First-principles data

formula & space group & system & theory & remark & result \\
\hline
rhombohedral silver fulminate (AgNCO) & - & at p = 4 GPa & PBEsol & - & calculated lowest direct band-gap energy E_dir 2.896 eV \\
AlGaZnS2O2 & #5 & biaxially strained by +2% in the (001) plane & B1WC & - & calculated lowest direct band-gap energy E_dir 2.800 eV; E_strained − E_unstrained 6.670 meV atom⁻¹; average in-plane stress (σ_xx + σ_yy)/2 (tensile > 0) 3.389 GPa \\
InTaSe4 & P2/c & -1% uniaxial strain along [100] & HISS+SOC & doubtful & calculated lowest direct band-gap energy E_dir 0.624 eV \\
SiGe & #160 & - & HSE06 & - & calculated lowest direct band-gap energy E_dir 1.475 eV \\
BaLiSF & #129 & - & HSE06 & - & calculated lowest direct band-gap energy E_dir 4.647 eV \\
Zn2Hg2Se3Te & #8 & biaxially strained by -1.2% in the (001) plane & HSE06 & - & calculated lowest direct band-gap energy E_dir 0.723 eV \\
TlKI2 & #160 & - & r2SCAN+SOC & - & calculated lowest direct band-gap energy E_dir 2.971 eV \\
AgYBaTe3 & #63 & - & HSE06 & - & calculated lowest direct band-gap energy E_dir 1.722 eV \\
Ge2SiN4 & #227 & - & HSE06 & - & calculated lowest direct band-gap energy E_dir 3.048 eV \\
CdLiCsO2 & #12 & - & r2SCAN & - & calculated lowest direct band-gap energy E_dir 2.267 eV \\
GeBiTe2Se & #5 & biaxially strained by +1% in the (001) plane & DD-r2SCANH & - & calculated lowest direct band-gap energy E_dir 0.753 eV \\
In4AlN5 & R3m & - & r2SCANh & - & calculated lowest direct band-gap energy E_dir 0.901 eV \\